| crystal | system | theory | remark | harmonic wavenumber [cm-1] |
|---|---|---|---|---|
| α-cristobalite SiO₂(101) with a single-silanol density of 4.9 nm⁻² | band of the wag of OH2 bonded to Mg (mixed with the rock of OH2 bonded to Mg; skeletal bend at Si bonded to four O; one mode per cell) at the reacting site before the step Mg-O-H* + HfCl4 → Mg-O-HfCl3* + HCl (earlier: MgCp2 binds at O-H and loses Cp as CpH, then H2O replaces the grafted group's Cp with OH, releasing CpH), in-plane cell area of 1.6 nm² | rev-vdW-DF2 | such values missed their lab check in r2SCAN+rVV10; other bonds also changed, which the equation doesn't show | 843 |